First-principles data

Crystal  Symmetry  System  Functional  Remark  Result  experiment
Ca2SiTe4  P21/m, #11  -  hybrid DFT (HSE06)  -  theoretical density 4.552 g/cm^3; avg. NN distance rNN 2.698 angstrom; length of lattice vector a 7.318 angstrom; b-axis lattice constant 7.579 angstrom; lattice parameter c 8.505 angstrom; lattice parameter β (conventional cell) 106.9 degrees  -
Ba2Ga3Al4Ge  P-4m2, #115  -  hybrid DFT (HSE06)  -  calculated bandgap 0.00 eV  -
ordered Cd0.25Zn0.75S0.75Se0.25  Cm, #8  -  PET-OMAD-S+D3(BJ) (machine-learned potential)  -  bulk modulus 73 GPa  -
VIr4Co3  I4/mmm  -  v2-sregTM  doubtful  magnetic moment 0.41 μB per atom  -
C8H5ClN4  P-1, #2  biaxially strained by +1% in the (001) plane  rVV10  -  harmonic average of the effective mass of holes over crystal directions 2.151 m₀; energy difference ΔE with respect to the unstrained lattice 0.203 meV/atom; average in-plane stress (σxx + σyy)/2 (tensile > 0) 0.300 GPa  -
ordered Sn2PbS1.5Te1.5  Pm, #6  -  DFT (LDA)  doubtful: it includes the strain energy of another functional's geometry  formation enthalpy -0.44 eV/atom  -
NaBaTiBiO6  F-43m  -  MACE-MPA-0 (machine-learned potential)  -  volume 13.9 Å^3/atom  -
tetragonal tungsten trioxide  P4/ncc, #130  +1.5% strain along [001], no Poisson relaxation  DFT (r2SCAN)  -  energy at which optical absorption first reaches 10 per micrometre 2.291 eV; refractive index n (λ = 589 nm) 2.978; refractive index n (λ = 193 nm) 1.242; optical constant k at λ = 193 nm 1.048  unstrained WO3 (P21/c): refractive index 2.3
Zr3Au2In  P4/mmm, #123  ε_[001] = +1%, uniaxial  DFT (r2SCAN)  -  volume 20.4 Å^3/atom  -
TiRhCoTl  F-43m, #216  -  SevenNet-0 (machine-learned potential)  -  G_VRH 11.89 GPa; aggregate Young's modulus Y (VRH) 34.80 GPa; elastic modulus C11 164.3 GPa; elastic modulus C12 155.4 GPa; elastic modulus C44 22.39 GPa; ν_VRH 0.463  -
PbCa2CuSi2O8  P-3m1, #164  -  MACE-MPA-0 (machine-learned potential)  -  formation enthalpy -2.42 eV/atom  -
CTe2 (carbon ditelluride)  P41212, #92  at 2 gigapascals  r²SCAN+rVV10  -  enthalpy relative to the P42/mnm phase -260.2 meV/atom  -
Ti4NbCo5  P4/mmm  at 8 GPa  DFT (PBEsol)  -  dilatation ΔV/V -3.498 %  -
MgPd5Ag2  I4/mmm  -  hybrid DFT (HSE06)  -  formation enthalpy -0.36 eV/atom  -
LaAgTiO4  P4/nmm  -  hybrid DFT (HSE06)  -  calculated bandgap 3.00 eV  -
Zn2GePbAs4  I-42m, #121  -  LAK  -  electronic density of states near the Fermi level (within about 0.2 eV) 0.037 states/eV per atom  -
ordered MoTa0.5Nb0.5As3  Cm, #8  -  DFT (PBEsol)  -  calculated bandgap 0.00 eV  -
V2CuGa  Ama2, #40  -  SevenNet-0 (machine-learned potential)  -  formation enthalpy -0.04 eV/atom  -
TiIrCuIn  F-43m, #216  lattice fixed to that of ZrIrCuIn  DFT (PBEsol)  -  bulk modulus 116 GPa  -
ordered Na0.5K2.5P  P3m1, #156  -  DFT (PBEsol)  doubtful: the gap is so narrow that the bands may be inverted  harmonic average of the effective mass of holes over crystal directions 1.716 m₀  -
AmCl2  P21/c, #14  -  EV93  doubtful  harmonic average of the effective mass of holes over crystal directions 4.024 m₀  -
C3H9ClSi  P21/m  at 4 GPa  optB88-vdW  -  me* 1.17 m₀  -
BaSrNiSbO6  F-43m, #216  biaxially strained by +1% in the (001) plane  DFT (r2SCAN)  -  electronic density of states near the Fermi level (within about 0.2 eV) 0.165 states/eV per atom; energy difference ΔE with respect to the unstrained lattice 1.946 meV/atom; average in-plane stress (σxx + σyy)/2 (tensile > 0) 2.800 GPa  -
ScCuPb  P-62m, #189  +1.6% (10-10) biaxial strain, out-of-plane dimension fixed  TASK  -  electronic density of states near the Fermi level (within about 0.2 eV) 0.167 states/eV per atom  -